Computed values

Q: What does HSE give for Rh2O3(II)-type Ga₂O₃ (+1% equibiaxial strain in (010), other strain components zero)?
A: The lowest optical phonon at the zone centre (negative if imaginary) is 132.4 cm⁻¹.

Task: estimate the r²SCAN result for CdSnS2 in C2/m.
Answer: lowest optical phonon at the zone centre (negative if imaginary) 29.80 cm⁻¹

Task: estimate the GGA-PBEsol result for Ga₃AlP₂As₂ in P3m1, No. 156 (uniaxially strained by +0.8% along [1-100]).
Answer: lowest optical phonon at the zone centre (negative if imaginary) 49.32 cm⁻¹

Task: estimate the LDA result for SnSiAs₂ in I-42d, No. 122.
Answer: lowest optical phonon at the zone centre (negative if imaginary) 38.37 cm⁻¹

Task: estimate the MACE-MPA-0 (machine-learned potential) result for TaW₅ in Cmmm, No. 65.
Answer: lowest optical phonon at the zone centre (negative if imaginary) 146.2 cm⁻¹

Q: What does GFN1-xTB (tight binding) give for ZrMoS₄ in Pm, No. 6 (+3% equibiaxial strain in (001), other strain components zero) (remark: doubtful: it relaxed to a cell whose proportions differ from the given one's by over 8%)?
A: The lowest optical phonon at the zone centre (negative if imaginary) is 93.70 cm⁻¹.

Q: What does GGA-PBEsol give for Ti₄Cr₄C₃N in I4mm, No. 107?
A: The lowest optical phonon at the zone centre (negative if imaginary) is 186.7 cm⁻¹.

Task: estimate the MACE-MPA-0 (machine-learned potential) result for AgCuZnGeTe₄ in I-4, No. 82.
Answer: lowest optical phonon at the zone centre (negative if imaginary) 38.70 cm⁻¹

Q: What does SevenNet-l3i5 (machine-learned potential) give for MnSnAl in P4₂/mmc, No. 131?
A: The lowest optical phonon at the zone centre (negative if imaginary) is -32.89 cm⁻¹.

Task: estimate the PET-OMat-S (machine-learned potential) result for CdPdAu₆ in I4/mmm, No. 139 (external pressure of 4 GPa).
Answer: lowest optical phonon at the zone centre (negative if imaginary) 52.65 cm⁻¹

Q: What does LDA give for SnGe₆Si in I-4, No. 82 (+3% (001) biaxial strain)?
A: The lowest optical phonon at the zone centre (negative if imaginary) is 76.05 cm⁻¹.

Task: estimate the MACE-MPA-0 (machine-learned potential) result for Ti₄Ru₄C₃N in I4mm, No. 107.
Answer: lowest optical phonon at the zone centre (negative if imaginary) 61.03 cm⁻¹

Task: estimate the GGA-PBEsol result for GaAsSSe₃ in P1, No. 1.
Answer: lowest optical phonon at the zone centre (negative if imaginary) 40.89 cm⁻¹

Q: What does r²SCAN give for K4SiGeP4 in I222 (-2% uniaxial strain along [001])?
A: The lowest optical phonon at the zone centre (negative if imaginary) is 78.59 cm⁻¹, the mean electronic relative permittivity is 5.202 and the long-wavelength refractive index (mean over directions) is 2.281.

Q: What does PET-OMAD-S (machine-learned potential) give for VNbGe4 in C2/m?
A: The lowest optical phonon at the zone centre (negative if imaginary) is 121.7 cm⁻¹.

Q: What does SevenNet-0 (machine-learned potential) give for AgZn₂InSe₄ in I-42m, No. 121?
A: The lowest optical phonon at the zone centre (negative if imaginary) is 41.19 cm⁻¹.